Calculations on an O atom (neighbours Ga at 1.90 Å (which has 4 O), In at 2.11 Å (5 O), In at 2.13 Å (5 O); 2.66 Å from the defect) at an O vacancy holding one H (charge -1; as H on metal; the missing O was bonded to 1 In, 1 Ga and 1 Zn; nearest metals In at 1.8 Å, Zn at 1.9 Å, Ga at 2.1 Å, In at 2.7 Å and In at 3.5 Å) in amorphous-phase InGaZnO$_4$ with HSE06 on r²SCAN geometries (remark: such values missed their lab check; a learned potential made the glass; it may ionize in a larger cell; metals trap two of the electrons, and in HSE06 such forms are almost never as stable as charge +1) yield a ¹⁷O C_Q of 3.83 MHz and an electric field gradient asymmetry parameter of 0.53.
With r²SCAN+rVV10, we obtain for the ligand transfer Cl* + HCOOH → HCOO* + HCl, which hands HCOO to a top Hf atom (originally bonded to 4 O and 3 Cl) on chlorinated monoclinic HfO2(-111), with 9.2 Cl per nm² (1.31 nm² cell) (remark: not checked against measurements; includes the strain of a crowded layer) a binding energy of the reactant on the surface before reaction (negative if bound) of -0.51 eV.
Calculations on the band of the Ge-Si stretch of SiH3 bonded to Ge (one mode per cell) at the reacting site after the step SiH4(g) → SiH3* + H* (at the two atoms of one dimer (bare Ge and bare Ge)) on (2×1) Si(001) with H termination everywhere else (2.4 nm² cell) with rev-vdW-DF2 (remark: not checked against measurements; the product may have lower forms) yield an infrared intensity per cell for polarization perpendicular to the surface of 0.0 km/mol.
Calculations on O$_\text{P}$ in cubic AlP (charge +1, O relaxed off the site, no free-carrier scattering) with HSE06 (partly with r²SCAN force constants) + T-matrix and Boltzmann transport (remark: the same calculation in r2SCAN missed its lab check on dopants that give free carriers; the defect's scattering is probably a little low) yield a defect concentration at which κ$_{latt}$(300 K) is 10% below its defect-free value of 6.8e+18 cm⁻³ and a defect concentration at which κ$_{latt}$(300 K) is 50% below its defect-free value of 8.8e+19 cm⁻³.
Calculations on C$_2$H$_2$* → 2 CH* on C-precovered Rh(111) (4.0 C/nm²) (1.01 nm² cell) with harmonic transition-state theory on RPBE//rev-vdW-DF2 (remark: the barrier may be far too high, as the top wasn't joined to the reactant; no saddle, as the path falls straight to the products) yield a log10 of the forward rate constant in s⁻¹ at 200 °C of 5.9, a log10 of the forward rate constant in s⁻¹ at 300 °C of 7.1, a log10 of the forward rate constant in s⁻¹ at 400 °C of 8.0 and a log10 of the reverse rate constant in s⁻¹ at 300 °C, per site at unit coverages of 4.6.
With CCSD(T)//PBE0-D3(BJ), we obtain for the gas-phase reaction Pb(NEt2)2 → PbH(NEt2) + EtN=CHMe (remark: not checked against measurements) an enthalpy of activation at 298 K (one step) of 112.2 kJ/mol.
Calculations on the gas-phase dissociation GaMe2(CH2tBu) → GaMe(CH2tBu) + CH3 with PBE0-D3(BJ)//ωB97X-D3(BJ) (remark: not checked against measurements) yield a dissociation energy at 0 K of 3.09 eV.
With HSE06, we obtain for a nearest-neighbor Y$_\text{Al}$–Vac$_\text{Al}$ pair in wurtzite AlN (P6$_3$mc) (in its lowest form at each charge) (remark: its two charges lie on unlike sites or axes; not checked against measurements) a (-2/-3) thermodynamic transition level above the valence band edge of 2.87 eV, a dε(-2/-3)/dP, referenced to the VBM of 22 meV/GPa and a pressure coefficient of E$_C$ − ε(-2/-3) of 22 meV/GPa.
Calculations on the reaction [C6H4N3]* + Hf(NMe2)4 → NMe2* + [C6H4N3]Hf(NMe2)3* (Hf(NMe2)4 = tetrakis(dimethylamido)hafnium) at a full inhibitor layer of benzotriazole (bound by benzotriazole → C6H4N3* + ½ H2; 4.7 per nm²) on bare Cu(111) (1.48 nm² cell, gas at 10 Pa) with transition-state theory on rev-vdW-DF2//r²SCAN+rVV10 (remark: not checked against measurements; a structure isn't fully relaxed; from a constrained structure, not a true saddle; the final products' energy is unknown; with estimated vibrations) yield a log10 of the net rate per site in s⁻¹ at 150 °C, ignoring competing reactions of -65.4, a log10 of the net rate per site in s⁻¹ at 250 °C, ignoring competing reactions of -54.0 and a log10 of the net rate per site in s⁻¹ at 350 °C, ignoring competing reactions of -46.1.
With r²SCAN-D4//ωB97X-D3(BJ), we obtain for the gas-phase dissociative ionization e⁻ + SnMe3(CF3) → SnMe2(CF3)⁺ + CH3 + 2 e⁻ (remark: not checked against measurements) a thermodynamic energy threshold E$_{thr}$ at 0 K of 9.90 eV.
With PBE0-D3(BJ), we obtain for the gas-phase reaction SiH2Me2 + HF → SiHMe2F + H2 a ΔH(298 K) of reaction of -123.6 kJ/mol and a reaction entropy change at 298 K, 1 bar of -16 J/(mol K).
Calculations on reacted EtI (split into C2H5 (on Ru) and I (on Ru)) on bare Ru(0001) (coverage 0.99 per nm²) with r²SCAN on r²SCAN+rVV10 geometries (remark: other products may be lower) yield a work function of the adsorbate-covered surface of 4.27 eV.
With B2GP-PLYP-D3(BJ)//ωB97X-D3(BJ), we obtain for the gas-phase EI fragmentation pathway GeBrI$_3$ + e⁻ → GeI$_3$ + Br⁺ + 2e⁻ (remark: not checked against measurements) a thermodynamic energy threshold E$_{thr}$ at 0 K of 14.60 eV.
Calculations on a single Mo adatom on bare NiAl(110) with RPBE (remark: the same calculation in r2SCAN+rVV10 missed its lab check on barriers; functionals disagree on its spin) yield a surface migration energy by the hopping mechanism, easiest direction of 0.422 eV and an E$_a$ for hopping along the second-fastest diffusion direction of 0.443 eV.
With r²SCAN+rVV10, we obtain for amorphous SiBCN containing 8 atomic percent hydrogen (modeled as Si$_{28}$B$_{24}$N$_{54}$C$_8$H$_{10}$) (over 5 cells of 124 atoms) (remark: the glass is a bond-switching model) a density of 2.39 g/cm³.
Calculations on acetylacetone (Hacac) adsorbed on the Mo(110) surface (Hacac: acetylacetone (enol)) with detailed balance with unit sticking on rev-vdW-DF2 (remark: this method missed its lab check on binding energies) yield a log10(k$_{des}$/s⁻¹) at 200 °C of -7.6, a log10(k$_{des}$/s⁻¹) at 300 °C of -2.8 and a log10(k$_{des}$/s⁻¹) at 400 °C of 0.5.
Calculations on GaAs (F-43m) with Zn on 1.56% of the Ga sites (3.4×10²⁰ cm⁻³) (periodic array of neutral dopants, at the undoped r2SCAN lattice, no spin-orbit coupling) with r2SCAN (remark: not checked against measurements) yield a VBM position above E$_F$ of 0.141 eV and an E$_C$ − E$_F$ of 1.050 eV.
With a mean-field microkinetic model on RPBE//rev-vdW-DF2 (worse than guessing on published processes), we obtain for thermal ALD of IrSi on Si-terminated IrSi(011) (axes b < a < c) from Ir(Me-amd)(CO)2, then SiH3Cl (doses: 10 Pa for 2 s then 100 Pa for 10 s, with 5 s purges, Me-amd: N,N'-dimethylacetamidinate) (remark: this model missed its lab check; growth from the precursor alone may be false; the precursor already loosens a ligand as it lands; the model has no sink for the precursor's carbon, so any that stays limits growth; some by-products' volatility is assumed; no growth of IrSi, with solid C favoured; that may be false, as this functional puts deposition too far uphill; not yet steady) a net GPC (Ir, 200 °C) of 0.00 atoms/nm² and a net GPC (Si, 200 °C) of 0.012 atoms/nm².
Calculations on gaseous pyrazole⁺ (doublet, cation of: pyrazole) with ωB97X-D3(BJ) yield a d(N-H) of 1.014 angstrom.
Calculations on B1 MgO with r²SCAN + Boltzmann transport (3- and 4-phonon and isotope scattering) (remark: not checked against measurements) yield a phonon thermal conductivity at 200 K of 88.4 W m⁻¹ K⁻¹, a phonon thermal conductivity at 300 K of 53.8 W m⁻¹ K⁻¹, a phonon thermal conductivity at 400 K of 38.4 W m⁻¹ K⁻¹ and a phonon thermal conductivity at 600 K of 23.7 W m⁻¹ K⁻¹. Experimentally, it has a thermal conductivity of 36 W/(m K) (filler material).
Calculations on the reaction Ti* + CF3COOH(g) → Ti(CF3COO)* + H* (on O) at a top Ti atom (originally bonded to 5 O) on bare rutile TiO2(110) (1.15 nm² cell) with HSE06-D3(BJ)//r²SCAN+rVV10 (remark: not checked against measurements; sensitive to the slab's thickness) yield a ligand-uptake reaction energy of -2.25 eV.
Calculations on the P63mc phase of ZnO incorporating 2.6×10²¹ Zr atoms per cm³ in place of 6.25% of its Zn atoms (periodic array of neutral dopants, at the undoped r2SCAN lattice, no spin-orbit coupling) with LAK on r²SCAN geometries (remark: not checked against measurements) yield a mean energy of the second-lowest Zr d level in the conduction band (above the valence band edge) of 4.70 eV, a bottom of the second-lowest Zr d level in the conduction band (above the valence band edge) of 4.10 eV, a top of the second-lowest Zr d level in the conduction band (above the valence band edge) of 7.20 eV, a filling of the second-lowest Zr d level in the conduction band of 0.0 % and a share on Zr of the second-lowest Zr d level in the conduction band of 57 %.
With rev-vdW-DF2, we obtain for an ordered monolayer of the sulfonic acid C12H26O3S (R-SO3H → RSO3* + ½ H2, R = dodecyl) on bare Co(0001) (3.81 molecules per nm², 1 per cell) a N$_{gauche}$ in the tails of 0 per cell, a mean count of surface attachment bonds of 2 per molecule and an average O–Co bond length (molecule–surface) of 2.00 angstrom.
With PBEsol, we obtain for Ge$_\text{Sc}$ in L12 Al$_3$Sc (Pm-3m) (remark: not checked against measurements) a V$_{rel}$ of 2.6 Å^3, a strain derivative of the formation energy under tensile biaxial strain in the (001) plane of -23 meV/% and a dE_f/dε (uniaxial stress ∥ [100], tensile ε > 0) of -10 meV/%.